HSE06 run on baddeleyite (ZrO2), S-on-O substitution (S_O), charge +1, spin 1/2, on the O site with 3 Zr at a mean 2.09 Å, about C1 symmetry, nucleus: O with 3 Zr at 2.07 to 2.25 Å and 1 S at 2.34 Å, 2.34 Å from the atom with the most spin (remark: this charge is never the stable one) finished: ¹⁷O HFC principal value Aii (lowest in magnitude) = -8.82 MHz, intermediate-magnitude principal value of the ¹⁷O hyperfine tensor = -9.54 MHz, ¹⁷O principal hyperfine coupling constant (largest in magnitude) = -147 MHz, core spin-polarisation contribution to A_iso(¹⁷O) = 39.7 MHz
HSE06 run on oxygen vacancy in amorphous In–Nb–O (In:Nb = 5:1), EF at the CBM, referenced to ½O2 (remark: a learned potential made the glass; not checked against measurements; single trapped electrons weren't searched, and may be lower in hybrids) finished: root-mean-square deviation of the formation energy from its site average, charge +2 = 0.42 eV
LC-ωPBE-D3(BJ)/SMD//B3LYP-D4 run on aqueous Ge–Ge hydrolysis of the germanium model cluster Ge(GeH3)(OH)2–GeH3, direct mechanism in pure water, no adduct, 2 extra explicit H2O (remark: this method missed its lab check; ωB97M-V's barriers for Ge and SiGe are far above those from measured etch rates) finished: ΔG‡(25 °C, largest rise from reactants or any earlier minimum) = 162.2 kJ mol⁻¹, log10(k_Eyring/s⁻¹) per bond at 25 °C in pure water = -15.6
LDA run on polar orthorhombic (Pca21) ZrO2 with Sr on 3.12% of the cation sites, compensating vacancies on 1.56% of the O sites and uncompensated vacancies on 1.56% of the O sites, stress-free, one quasi-random Zr31SrO62 cell (remark: not checked against measurements) finished: theoretical band gap (counting any defect levels) = 1.34 eV
TASK run on V_O near the HfO2/GaN(0001) interface, a-HfO2/GaN(0001) Ga-face, interface 1, 0.8 Å into the a-HfO2, site bonded to 1 Ga and 2 Hf (remark: one site in one model; includes a wider rearrangement of the stack; not converged with the cell's size; the same calculation in HSE06 missed its lab check) finished: defect effective U parameter centered on charge state 0 = 2.32 eV, defect effective U parameter centered on charge state -1 = 0.14 eV
r2SCAN run on amorphous In-Zn oxide (In:Zn = 1:1), O atom (bonded to 3 In and 1 Zn; 3.49 Å from the defect) at interstitial H (charge -1; as a hydroxyl; nearest metals In at 2.5 Å, In at 2.5 Å, In at 2.7 Å, Zn at 2.8 Å and In at 2.9 Å) (remark: such values missed their lab check; a learned potential made the glass; it may ionize in a larger cell; metals trap two of the electrons, and in HSE06 such forms are almost never as stable as charge +1) finished: ¹⁷O quadrupolar coupling constant C_Q = 1.94 MHz, EFG tensor asymmetry = 0.75
rev-vdW-DF2 run on C2 on the Al-precovered (15.8 atoms nm⁻²), Al/Rh-terminated RhAl(110) surface, slab area 1.01 × 10⁻¹⁴ cm² per cell (remark: this method missed its lab check on clean surfaces; the surface itself rearranges) finished: formation energy referenced to gas-phase CH4 and H2 = 4.23 eV, weakening of adsorption relative to the clean surface (positive if weaker) = 0.49 eV
HSE06 run on monoclinic HfO2 in P21/c, interstitial Ag, charge +2, spin 1/2, about Ci symmetry, nucleus: Hf with 7 O at 2.03 to 2.25 Å and 1 Ag at 2.59 Å, 2.59 Å from the atom with the most spin, mean of 2 alike (remark: hardly checked against measurements for such a metal; the isotropic part lacks core polarization) finished: isotropic hyperfine coupling constant of ¹⁷⁷Hf = -9.37 MHz, ¹⁷⁷Hf anisotropic hyperfine parameter b (A∥ = a + 2b) = -0.60 MHz
rev-vdW-DF2 run on cyclo[CH2CH2CH2CH2CHCH] adsorbed on Ir(100) finished: nearest-neighbour C_ads–Ir_surf distance = 2.16 angstrom, nearest-neighbour H_ads–Ir_surf distance = 1.92 angstrom, longest C–C bond in the adsorbed species = 1.53 angstrom, C–H bond length in the adsorbate = 1.17 angstrom
HSE06 run on O vacancy near the Al2O3/In-terminated InP(001) interface, 3.5 Å into the amorphous Al2O3 from interface 1, the upper cation-terminated (001) face of InP against Al2O3, at a site bonded to 3 Al (remark: one site in one model) finished: spin-only total magnetic moment of the supercell, charge state 0 = 0.00 Bohr magnetons, smallest Al-Al interatomic distance across the vacant site (charge state 0) = 2.77 angstrom
rev-vdW-DF2 on r2SCAN+rVV10 geometries run on SiOCN glass (H atomic fraction 11%, model stoichiometry Si40O40N18C10H14), reaction Si-C + H2S → Si-SH + H-C of one molecule with one Si-C bond, typical Si–C bond (1.88 Å), Si coordinated by 2 O + 1 N + 1 C, leaving C coordinated by 4 Si, angles to the bond 105°, 111° and 122° (remark: not checked against measurements; the glass is a bond-switching model) finished: energy of the molecular precursor state relative to the gas-phase molecule plus the empty glass = -0.37 eV
r2SCAN run on TaC in Fm-3m, #225, sheared along [110] on (001), cell otherwise free to relax (remark: past the first instability in r2SCAN) finished: lowest phonon frequency at 21% shear strain (small-supercell wavevectors, translational modes excluded, negative if imaginary) = -1.26 THz, lowest phonon frequency at 24.5% shear strain (small-supercell wavevectors, translational modes excluded, negative if imaginary) = -2.19 THz
DD-r2SCAN run on wurtzite AlN in P63mc, Ca on Al's site next to a vacancy of Al, net spin 2 μB at charge -2 and 1 μB at charge -3, in a metastable form at charge -2 (remark: the pair isn't bound at some charges; such values missed their lab check) finished: vertical emission energy for recombination of a conduction band electron with the defect in charge state -2 = 2.61 eV, vertical electron photoionization energy of the defect in charge state -3 = 4.23 eV, photon energy of vertical emission on hole capture at charge -3, if radiative = 2.42 eV, vertical photoionisation energy for hole release from charge state -2 = 4.04 eV
transition-state theory on HSE06-D3(BJ)//r2SCAN+rVV10 run on amorphous SiO2 with 4.1 F per nm², etch step (*O)2SiF2 + CF3(g) → (*O)SiF2(CF3) + *O• (CF3• breaking the Si-O back bond, from the Si side; once the site has reacted with 1 HF), at a site where one Si atom starts bonded to F at 1.56, F at 1.57, O at 1.60, O at 1.60 Å, 1.45 nm² cell (remark: this method missed its lab check on barriers; one patch of a glass that a learned potential made; one site of one small amorphous model; semilocal DFT tends to lower or remove radicals' barriers; the surface is metastable, as it has a lower form) finished: log10 of the rate per vacant site in s⁻¹ for barrier crossing from the gas phase, 1 Torr and 25 °C = -41.9, log10 of the rate per vacant site in s⁻¹ for barrier crossing from the gas phase, 1 Torr and 250 °C = -23.1, log10 of the rate per vacant site in s⁻¹ for barrier crossing from the gas phase, 1 Torr and 600 °C = -12.9, log10 of the rate constant (s⁻¹) from the adsorbed state at 25 °C = -33.9, log10 of the rate constant (s⁻¹) from the adsorbed state at 250 °C = -14.3
B2GP-PLYP-D3(BJ)//ωB97X-D3(BJ) run on gas-phase ion-pair formation e⁻ + Ir(iPr-amd)(C2H4) → Ir(C2H4)⁻ + iPr-amd⁺ (rearranged) + e⁻, iPr-amd: N,N'-diisopropylacetamidinato (remark: not checked against measurements; a ground state's spin is unsure) finished: thermochemical threshold at 0 K = 8.91 eV
rev-vdW-DF2 run on amorphous InGaZnO4 surface model (OH coverage = 6.9 nm⁻²), band of the bend of OH bonded to Al and Zn (mixed with the bend of OH bonded to two Zn; the higher in wavenumber of 2 such; one mode per cell) at the reacting site after the step O-AlCl2* + H2O → O-AlCl(OH)* + HCl (earlier: AlCl3 monomer binds at O-H and loses Cl as HCl), computational cell 1.2 nm² in area (remark: such values missed their lab check in r2SCAN+rVV10; one small patch, and a learned potential made the glass; the product may have lower forms) finished: harmonic wavenumber = 740 cm^-1
r2SCAN+rVV10 run on short-circuited capacitor of wurtzite Al0.67Sc0.33N (0001) between a Pt(111) bottom electrode and a Pd(111) top electrode, 8 cation planes thick, ordered alloy with zigzag chains of the rarer cation, fcc Pt and fcc Pd strained to fit the film, abrupt single-domain model, at the bottom electrode (remark: this method missed its lab check; includes any change in the interface's bonding) finished: Φn(P away from electrode) − Φn(P toward electrode) = -0.34 eV, effective screening length λ_eff = -0.014 angstrom
LAK on r2SCAN geometries run on amorphous In-Ga oxide (In:Ga = 1:1), O atom (bonded to 1 In and 2 Ga; 3.71 Å from the defect) at interstitial H (charge +1; as a hydroxyl; nearest metals Ga at 2.3 Å, Ga at 2.4 Å, Ga at 2.7 Å, Ga at 2.8 Å and In at 2.9 Å) (remark: such values missed their lab check; a learned potential made the glass) finished: ¹⁷O quadrupolar coupling constant C_Q = 5.49 MHz
HSE06 on r2SCAN+rVV10 geometries run on a parallel bilayer of H-WTe2 on GaS in AbbA BcB stacking, sites lettered from the bottom, anions in capitals, strained to a common lattice (remark: not checked against measurements) finished: theoretical band gap = 1.40 eV
DD-r2SCAN run on 4H-SiC in P63mc, N on C's site next to S on C's site, in its lowest form at each charge (remark: not checked against measurements) finished: lowest principal elastic dipole moment at charge +1 and EF = Ev (positive sign: defect expands the lattice) = 4.4 eV, elastic dipole tensor, middle principal component, q = +1, EF at VBM, positive if the defect expands the lattice = 13.3 eV, P_max(q = +1, EF = E_VBM), largest eigenvalue of the elastic dipole tensor (positive = expansion) = 21.8 eV
PBEsol on r2SCAN+rVV10 geometries run on hafnium substituting for titanium at the 180-degree domain wall on (100) in tetragonal PbTiO3, coherently strained on SrTiO3, defect in the 0 charge state at (0.5, 0.5, 0.5) of the non-polar reference cell, areal defect density on the wall 1/65 Å⁻², flat-wall migration (remark: not checked against measurements) finished: domain-wall step barrier through the defect, easier direction = 0.237 eV
ωB97X-D3(BJ) run on product complex of the gas-phase protolysis Nb(N(CH3)2)5 + HI → Nb(N(CH3)2)4I + HN(CH3)2, in the singlet electronic state finished: H-N bond distance (bond that forms during the reaction) = 1.02 angstrom, Mayer bond order of the new H–N bond made by the reaction = 0.92
RPBE run on 4-atom In cluster on the bare RuAl(110) surface, before reaction with the surface (remark: the same calculation in r2SCAN+rVV10 missed its lab check; a larger cell may hold a lower, longer shape) finished: energy of the heaped or upright form relative to the flat-lying form = 0.65 eV
rev-vdW-DF2 run on the reaction N2O* → N2* + O* on Ru(0001) precovered with 2.0 CH2CHCHCH2 per nm², 1.02 nm² cell (remark: not checked against measurements) finished: reaction energy E_rxn, non-interacting separate adsorbates = -2.68 eV
HSE06 run on monoclinic As2Te3, Be-on-As substitution (Be_As), Wyckoff position 4i, 6-fold coordinated by Te, average bond length 2.87 Å (remark: this charge state isn't settled) finished: Be–Te nearest-neighbour bond length for charge -1 = 2.41 angstrom, Be off-site displacement, q = -1 = 0.80 angstrom
r2SCAN run on NiSi in Pnma, #62, C_Ni–C_Ni pair (both C atoms off-center), MnP type structure, 96-site supercell, 5.11 Å apart, on lattice sites 4.08 Å apart, sharing no host neighbours, each C beside 4 Si and 1 Ni (remark: not checked against measurements; may include binding to the vacancy beside C; the interaction reaches far, so further shells and periodic images may matter) finished: binding energy of the complex (positive if association is favoured) = 0.178 eV
optB88-vdW//rev-vdW-DF2 run on elementary step CHOH* + * → CH* + OH* on Al-terminated NiAl(100) (remark: the same calculation in rev-vdW-DF2 missed its lab check) finished: barrier height from the adsorbed reactant to the transition state = 0.05 eV
ωB97M-V//r2SCAN+rVV10 run on fluorinated bixbyite Y2O3(111), with 3.1 F per nm², reaction Y* + 3 F* + SiI4(g) → Y vacancy + YF2I(g) + SiFI3(g) at a top Y atom (originally bonded to 3 O and 3 F), 1.94 nm² cell (remark: r2SCAN+rVV10 missed its lab check on which materials etch) finished: energy of the overall reaction per atom removed = 8.45 eV
binary-encounter-Bethe (BEB) theory on G0W0 levels//ωB97X-D3(BJ) run on gaseous BMe2Br, name: bromodimethylborane (remark: not checked against measurements) finished: electron energy E_max at peak ionization cross section = 67 eV
r2SCAN+rVV10 run on amorphous Ga2O3, one Ne atom, at one cell's lowest site, centred 2.41 Å from the nearest atom of the undisturbed glass, closest contact Ne to O 2.54 Å (remark: not checked against measurements; a learned potential made the glass) finished: solution energy (relative to the free gas, negative if bound) = 0.11 eV, change in zero-point energy on dissolution = 0.03 eV
DD-r2SCAN run on ZB GaAs, S–vacancy complex (S_As–V_Ga), M_tot = 2 μ_B at q = 0, M_tot = 1 μ_B at q = -1 (remark: the spin is unsure; such values missed their lab check) finished: vertical emission energy for recombination of a conduction band electron with the defect in charge state 0 = 0.97 eV, vertical photoionisation energy for hole release from charge state 0 = 0.38 eV
ωB97M-V//ωB97X-D3(BJ) run on the gas-phase dissociative ionization e⁻ + Sn(MeCp)2 → Sn(MeCp) + MeCp⁺ + 2 e⁻ (remark: not checked against measurements; a ground state's spin is unsure) finished: thermochemical threshold at 0 K = 10.67 eV